Calculated properties

DFT-r2SCAN predicts that the (1 0 0) Ag$_2$CdSiTe$_4$ surface [I-42m] (film thickness 15.7 Å) has an E$_{vac}$ − E$_{VBM}$ of 5.63 eV.
PET-MAD-S 1.6 (machine-learned potential) predicts that the (100) surface of Mg3SnSe4 [I-42m] (15.4 Å film) has a surface formation energy of 0.77 J m-2.
DFT-PBEsol gives BaO$_3$ [Aea2] (remark: doubtful: two programs disagree under PBEsol) an electron effective mass m* of 1.29 m0.
DFT-PBEsol predicts that a platinum substitutional on zirconium in monoclinic ZrO$_2$ [P2$_1$/c] (1 out of 8) has an energy of substitution of 9.93 eV.
PET-MAD-S 1.6 (machine-learned potential) gives a neutral vacancy on the gold sublattice in AuAg$_2$ [I4/mmm] (27-atom supercell, Au-rich conditions) an energy of formation of 0.79 eV.
DFT-r2SCAN predicts that the (11-20) Mg$_2$Pb$_3$S$_4$Se surface [R-3m] (film thickness 8.0 Å) (remark: doubtful: the cells may differ in a second way, such as a distortion that only some of them made, so their differences needn't come from the stated change) has a surface formation energy of 0.32 J m-2.
PET-OMAD-S (machine-learned potential) predicts that the (100) surface of HfNi7As2 [I4/mmm] (5.6 Å film) has a surface formation energy of 1.84 J m-2.
DFT-PBEsol predicts that neutral indium on the aluminum site (next to 3 As and 1 P) in In$_3$AlP$_3$As [Cm] (cell size N$_{atoms}$ = 32) (remark: doubtful: it relaxed to a cell whose proportions differ from the given one's by over 8%) has a calculated widest gap in the density of states around E$_F$ of 0.767 eV and a calculated E$_{gap}$ (HOMO-LUMO) of 0.767 eV.
DFT-r2SCAN gives the (1 0 0) CaCoSb$_2$ surface [P4/nmm] (film thickness 8.5 Å) a net magnetization of 0.49 μB per atom.
DFT-PBEsol gives the (1 1 0) LaSO surface [Cmce] (film thickness 5.4 Å) an electron affinity (EA) of 1.88 eV.
r2SCAN+SOC predicts that Nb$_2$RuTe$_4$ [C2/m] (remark: doubtful: it includes the strain energy of another functional's geometry) has a formation energy from the elements of -0.39 eV atom⁻¹.
DFT-r2SCAN predicts that BaMnPtO$_6$ [P312] has a calculated widest gap in the density of states around E$_F$ of 1.346 eV and a calculated E$_{gap}$ (HOMO-LUMO) of 0.156 eV.
Experiment gives Ta3Si (P42/n) a formation enthalpy of -37 kcal/mol (298 K). DFT (LDA) predicts that Ta$_3$Si [I-4] (remark: doubtful: it includes the strain energy of another functional's geometry) has a formation energy from the elements of -0.40 eV atom⁻¹.
DFT-HSE06 gives Rb$_2$BaCd$_2$Se$_3$S [Cm] a formation energy from the elements of -1.28 eV atom⁻¹.
DFT-r2SCAN predicts that the (10-10) SrPt$_3$Si$_2$ surface [P6$_3$/mmc] (film thickness 7.2 Å) has a surface formation energy of 1.47 J m-2.
AM05 gives neutral interstitial phosphorus in In$_2$AlPAs$_2$ [P-3m1] (cell size N$_{atoms}$ = 24) a mean density of states in a window of roughly ±0.4 eV centred on E$_F$ of 0.297 states/eV per atom.